GGA-PBEsol gives KTaF$_{6}$ (space group Fm-3m) an incompressibility of 15 GPa.

LDA predicts that AgIn$_{3}$As$_{2}$Te$_{2}$ (space group P-4m2) has a volume of 30 Å^3/atom.